## alpha-quartz SiO2 (#154), vanadium replacing Si, charge 0, spin 1/2, about C2 symmetry, nucleus: Si with 4 O at 1.61 to 1.62 Å, 3.14 Å from the atom with the most spin, mean of 2 alike
r2SCAN on HSE06 geometries results
net spin on the atom (in its Voronoi cell): 0.004 electrons

## bare amorphous Al2O3, reaction Al(acac)2* + Hacac(g) → Al(acac)3* + H* (on O) at a top Al atom (originally bonded to 3 O), 1.11 nm² cell
rev-vdW-DF2//r2SCAN+rVV10 results
remark: not checked against measurements; a state may be metastable; crowded by its periodic images; one patch of a glass that a learned potential made
reaction energy of the ligand's uptake: -1.07 eV

## wurtzite-type AlN with magnesium substituted on 8.33% and zirconium on 8.33% of the cation sites, fully relaxed Al40Mg4Zr4N48 supercell, one special quasi-random structure
DFT (PBEsol) results
static permittivity perpendicular to c (at fixed strain): 9.15
static permittivity along c (at fixed strain): 11.98

## OH-terminated a-WO3 (4.1 OH/nm²) as a model for tungsten native oxide, reaction [C2H3O2]* + Ru(EtCp)2 → EtCp* + [C2H3O2]Ru(EtCp) (Ru(EtCp)2 = bis(ethylcyclopentadienyl)ruthenium) at a full inhibitor layer of acetic acid (bound by AcOH + OH* → C2H3O2* + H2O; 3.4 per nm²), less one molecule per cell,, 1.46 nm² supercell
optB88-vdW//r2SCAN+rVV10 results
remark: not checked against measurements; may be too low, as electrons probably enter the slab's coarsely sampled conduction band; one patch of a glass that a learned potential made
reaction energy (from the separated reactants to the separated products): 2.74 eV

## wurtzite-type GaN with zinc substituted on 16.7% and tantalum on 8.33% of the cation sites, fully relaxed Ga36Zn8Ta4N48 supercell, one special quasi-random structure
r2SCAN meta-GGA results
remark: not checked against measurements
static permittivity perpendicular to c (at fixed strain): 10.62
static permittivity along c (at fixed strain): 11.91

## interstitial oxygen in amorphous indium gallium zinc oxide (In:Ga:Zn = 5:1:3)
DD-PBE0 results
remark: a learned potential made the glass; not checked against measurements, and a related check on crystals missed
standard deviation over sites of the transition level (0/-2): 0.13 eV
standard deviation over sites of the transition level above valence band (0/-2): 0.15 eV

## reaction MoO2Cl2* + H* → MoO2Cl* + HCl* on Si-terminated tetragonal MoSi2(112) precovered with 7.3 H per nm², surface cell area 1.24 nm²
r2SCAN+rVV10//rev-vdW-DF2 results
remark: the same calculation in rev-vdW-DF2 missed its lab check on clean surfaces' barriers; the barrier may be far too high, as the path may not begin at the reactant's lowest pose; the surface itself rearranges; the layer rearranges into a higher form than its reference, and a lower one may exist; the clean surface's value is doubtful
energy of the transition state less that on the clean surface, both relative to the gas: 1.08 eV

## β-Si3N4(0001) surface terminated with 6.0 NH2 and 6.0 NH per nm², band of the N-H stretch of hydrogen-bonded NH bonded to two Si (one mode per cell) at the reacting site after the step N-HfCl3* + NH3 → N-HfCl2(NH2)* + HCl (earlier: HfCl4 binds at N-H and loses Cl as HCl), cell area 1.5 nm²
DFT (PBEsol) results
remark: the product may have lower forms
mean length of the stretching bonds: 1.057 Å

## A-type La2O3, point defect Y_La, lowest-energy structure taken separately for each charge
HSE06 hybrid DFT results
remark: the supercell may bias an open shell's anisotropy; not checked against measurements
transition level above the valence band top at a hydrostatic volume change of -1.5% (0/-1): 5.174 eV
transition level above the valence band top at a hydrostatic volume change of +1.5% (0/-1): 5.093 eV
transition level above the valence band top at -2% biaxial strain in the (001) plane (0/-1): 5.234 eV
transition level above the valence band top at +2% biaxial strain in the (001) plane (0/-1): 4.927 eV
transition level above the valence band top at -1% strain under uniaxial stress along [100] in the most favourable orientation (0/-1): 5.109 eV
transition level above the valence band top at +1% strain under uniaxial stress along [100] in the most favourable orientation (0/-1): 5.097 eV

## bare (110) face of molybdenum, reaction MoO2Cl2 → MoOCl2* + O* at a full inhibitor layer of phenol (bound by phenol → C6H5O* + ½ H2; 2.6 per nm²), 1.54 nm² supercell
rev-vdW-DF2//r2SCAN+rVV10 results
remark: not checked against measurements
reaction energy (from the separated reactants to the adsorbed products): -1.21 eV

## reaction NH3* + O* → NH2* + OH* on Ru(0001) precovered with 11.8 O per nm², surface cell area 1.02 nm²
optB88-vdW//rev-vdW-DF2 results
remark: not checked against measurements
reaction energy (each species adsorbed separately): 0.93 eV

## the gas-phase ion-pair formation e⁻ + GaCl(NMe3) → Ga(NMe3)⁺ + Cl⁻ + e⁻
PBE0-D3(BJ)//ωB97X-D3(BJ) results
remark: not checked against measurements
thermochemical threshold energy at 0 K: 6.01 eV

## a regular Zn-O bond near the interface of amorphous HfO2 on amorphous In3GaZn2O8, 0.9 Å into the amorphous HfO2 from interface 1, total charge 0, reaction: Zn-O + H2 → Zn-H + H-O
HSE06 + transition-state theory with a kT/h prefactor results
remark: one path at one site in one model; the bonds that change differ from those named; not checked against measurements
log10 of the zero-point-corrected forward rate per second (at 125 °C): 0.6
log10 of the zero-point-corrected forward rate per second (at 400 °C): 5.8
log10 of the zero-point-corrected reverse rate per second (at 125 °C): 2.4
log10 of the zero-point-corrected reverse rate per second (at 400 °C): 6.9

## polar orthorhombic (Pca21) HfO2 with Cr on 6.25% of the cation sites and compensating vacancies on 1.56% of the O sites, stress-free, one quasi-random Hf30Cr2O63 cell, single domain, axis 1 the long one and 3 along the polarization as counted from fluorite
DFT-LDA results
remark: not checked against measurements
elastic constant C44: 91 GPa
elastic constant C55: 88 GPa
elastic constant C66: 133 GPa

## antipolar orthorhombic (Pbca) ZrO2 with Sc on 6.25% of the cation sites and Nb on 6.25% of the cation sites, stress-free, one quasi-random Zr28Sc2Nb2O64 cell
r2SCAN meta-GGA results
remark: not checked against measurements
computed band gap (counting any defect levels): 3.60 eV

## diamond (C), point defect Ru_C, N↑ − N↓ equivalent to 0 μB at q = 0 and 1 μB at q = -1
r2SCAN meta-GGA results
remark: one charge would lose its carrier to a band; such values missed their lab check
emission width at 0 K (hole capture at charge -1): 0.25 eV

## non-crystalline In-Ga oxide of metal composition In:Ga = 1:5, O atom (bonded to 2 In and 2 Ga at 1.95 to 2.27 Å), defect-free, melt-quenched sample 1
r2SCAN with semicore states results
remark: such values missed their lab check; a learned potential made the glass
quadrupole coupling C_Q of ¹⁷O: 3.26 MHz

## gas-phase protolysis Ru(C2H5)Cp(CO)2 + HCl → Ru(C2H5)Cl(CO)2 + CpH
r2SCAN-D4//ωB97X-D3(BJ) (ωB97X-V for some structures) results
remark: the same calculation in ωB97M-V missed its lab check on activation energies; part of the path wasn't followed, so the barrier may be higher; a lower saddle may exist
activation enthalpy at 298 K (from separated reactants, singlet path): 101.4 kJ/mol

## gas-phase dissociative electron attachment e⁻ + Si(OEt)2 → Si(OEt)⁻ + OEt
PBE0-D3(BJ)//ωB97X-D3(BJ) results
remark: not checked against measurements; a structure keeps a stray imaginary mode
thermochemical threshold energy at 0 K: 3.95 eV

## Ge_Se in free-standing monolayer InSe
r2SCAN+rVV10 with spin–orbit coupling results
remark: such values missed their lab check
transition level above valence band (+2/+1): -0.38 eV
transition level below conduction band (+2/+1): 2.42 eV
transition level relative to the vacuum level (+2/+1): -6.62 eV
transition level above valence band (+1/0): 0.17 eV
transition level below conduction band (+1/0): 1.88 eV
transition level relative to the vacuum level (+1/0): -6.07 eV

## H_i defect in amorphous In-Zn oxide, cation ratio In:Zn = 1:2, structure 4, 156 atoms per cell, EF = EC, μ = ½E(H2)
DD-PBE0 results
remark: a learned potential made the glass; not checked against measurements
formation energy at the most stable site (charge +1): -0.99 eV
formation energy at the most stable site (charge -1, counting only the hydride at -1): 0.67 eV

## O-vacancy defect with NH added, near the a-Al2O3/a-In3GaZn2O8 heterointerface, 0.4 Å from interface 1 on the amorphous In3GaZn2O8 side
HISS results
remark: one site in one model; shallow levels aren't counted; includes a wider rearrangement of the stack
stable charge with the Fermi level at the VBM of amorphous In3GaZn2O8: 4 e
stable charge with the Fermi level at the CBM of amorphous In3GaZn2O8: 0.00 e

## clean In2O3(111), bixbyite (D5_3) structure, top In atom (originally bonded to 5 O) carrying 1 CH3COO (the surface has 1 H on its O atoms), 1.78 nm² surface cell
r2SCAN+rVV10 results
remark: a state may be metastable
Bader charge of the In atom: 1.99 e
total Bader charge of the ligands: -0.74 e
outward displacement of the In atom: 0.12 Å
length of the In atom's shortest bond to the surface: 2.10 Å
number of the In atom's remaining bonds to the surface: 5

## gas-phase reaction GeCl3(OAc) → GeCl3 + OAc
PBE0-D3(BJ) results
remark: not checked against measurements
bond dissociation enthalpy at 298 K: 341.6 kJ/mol
reaction entropy at 298 K and 1 bar: 192 J/(mol K)

## e + SeOF → F + SeO+ + 2e (dissociative ionization, gas phase)
CCSD(T)//ωB97X-D3(BJ) results
remark: not checked against measurements
thermochemical threshold energy at 0 K: 13.27 eV

## bare (0001) face of cobalt, reaction Ru(tmm)(CO)3 → Ru(tmm)(CO)2* + CO* (Ru(tmm)(CO)3 = tricarbonyl(trimethylenemethane)ruthenium) at a full inhibitor layer of (dimethylamino)trimethylsilane (bound by SiMe3(NMe2) → SiC5H14N* + ½ H2; 2.0 per nm²), less one molecule per cell,, at a gas pressure of 10 Pa, in a 1.47 nm² simulation cell
transition-state theory on rev-vdW-DF2//r2SCAN+rVV10 results
remark: not checked against measurements; from a constrained structure, not a true saddle; the product can fall back, so it assumes a further step that takes 1 s; with estimated vibrations
log10 of the net rate per site in s⁻¹, ignoring competing reactions (150 °C): 2.6
log10 of the net rate per site in s⁻¹, ignoring competing reactions (250 °C): 1.9
log10 of the net rate per site in s⁻¹, ignoring competing reactions (350 °C): 1.4

## gas-phase reaction AsF3 + H2O → AsF2(OH) + HF
transition-state theory on PBE0-D3(BJ) results
remark: not checked against measurements; the barrier from the reactants' complex may be much higher
log10 of the rate per molecule in s⁻¹ under 100 Pa of the co-reactant (200 °C): -4.9
log10 of the rate per molecule in s⁻¹ under 100 Pa of the co-reactant (300 °C): -3.5
log10 of the rate per molecule in s⁻¹ under 100 Pa of the co-reactant (400 °C): -2.6

## wurtzite GaN with Ca on 33.3% of the cation sites and Ta on 16.7% of the cation sites, stress-free, one quasi-random Ga24Ca16Ta8N48 cell
DFT-LDA results
remark: not checked against measurements
lattice constant a: 3.413 Å
lattice constant c: 5.219 Å

## polar orthorhombic HfO2 (space group Pca2₁), coherent with the (101) plane of the polar phase at 0% biaxial strain, in its own most stable orientation
HSE06 on r2SCAN+rVV10 geometries results
remark: not checked against measurements
computed band gap: 6.14 eV

## NiAl intermetallic (#221), sheared along [001] on the (110) plane with hydrostatic pressure held at 8 GPa, remaining stresses relaxed, stress and strain referenced to the hydrostatically compressed crystal
r2SCAN meta-GGA results
remark: past the first instability in r2SCAN
volume change (at 21% shear strain): 2.8 %
volume change (at 24.5% shear strain): 3.6 %
volume change (at 28% shear strain): 4.5 %
volume change (at 31.5% shear strain): 5.4 %

## gas-phase reaction Sr(allyl)2 → Sr(allyl) + allyl
PBE0-D3(BJ) results
remark: not checked against measurements
bond dissociation enthalpy at 298 K: 226.1 kJ/mol
reaction entropy at 298 K and 1 bar: 169 J/(mol K)

## free-standing wurtzite (P6_3mc) AlN(0001) slab with 4 cation layers, bare, faces named by its polarization as cut
r2SCAN+rVV10 results
remark: not checked against measurements; the film left that phase as it relaxed, and what it became depends on the search
effective coordination number in cation layer 1 (counted from the polarization's positive face): 3.4
effective coordination number in cation layer 2 (counted from the polarization's positive face): 3.4
effective coordination number in cation layer 3 (counted from the polarization's positive face): 3.4
effective coordination number in cation layer 4 (counted from the polarization's positive face): 3.4